DFT results

Crystal, Case, Method, Remark, Ionization potential [eV]
yttrium chloride, "isolated sheet, +1.5% biaxial strain in its plane", PBE, -, 8.39
Sn3HfSe6S2, "isolated sheet, -0.75% biaxial strain in its plane", PBE, -, 5.87
germanium selenide, "isolated sheet, -0.8% biaxial strain in its plane", PBEsol, -, 4.17
HfSSe, "isolated sheet, -1% biaxial strain in its plane", PBEsol, -, 5.59
molybdenum disulfide, isolated sheet, PBE+SOC, -, 5.89
Nb2GaInS4Se4, isolated sheet, PBE, doubtful, 5.48
gallium selenide, isolated sheet, PW91, -, 5.88
CdZnCl4, sheet, optB88-vdW, -, 8.16
SnGeS2Se2, isolated sheet, PBEsol, -, 5.79
gallium telluride, isolated sheet, HSEsol, -, 5.81
Sn4S5Se3, "isolated sheet, +2.4% biaxial strain in its plane", HSE06@PBE, doubtful, 6.80
ZrTe2O8, "isolated sheet, on the lattice of ZrMo2O8", PBEsol, -, 9.00
cobalt chloride, "isolated sheet, +4% uniaxial strain along a shortest lattice vector", PBE, -, 6.31
Pt3SSe5, sheet, revTPSS, doubtful, 5.69
TiPbBr6, isolated sheet, LDA, -, 6.78
TeMoO6, isolated sheet, PBE, doubtful, 7.94
PtSnZr2S8, "isolated sheet, on the lattice of Zr2SnPtSe8", PBE, -, 6.75
Hf2Se3S3, isolated sheet, r2SCANh, doubtful, 6.37
ZnGeCl6, "sheet, on the lattice of CdGeCl6", PBEsol, -, 7.81
tin monoxide, "isolated sheet, on the lattice of CdO", PBE, -, 5.29
MoWS4, isolated sheet, PBEsol, -, 5.88
InGaSe2, sheet, PBE, doubtful, 5.82
BiSbTe3, "isolated sheet, -1.5% biaxial strain in its plane", PBE+D3, -, 5.11
WSSe, sheet, LDA, doubtful, 6.03
W3MoS2Se6, "isolated sheet, -1% biaxial strain in its plane", PBEsol, doubtful, 5.43
CAsH6F, isolated sheet, PBEsol, doubtful, 6.74
hafnium nitride bromide, isolated sheet, revTPSS, -, 6.12
SnTiS4, "isolated sheet, on the lattice of ZrSnS4", PBEsol, -, 6.59
MnBr2, sheet, PBEsol, not the ground state, 5.77
GeBiInS4, sheet, PBEsol, doubtful, 6.26
Mo2Te3S, "isolated sheet, +1.2% biaxial strain in its plane", PBEsol, doubtful, 4.78
molybdenum trioxide, "isolated sheet, -0.8% biaxial strain in its plane", PBE, -, 8.44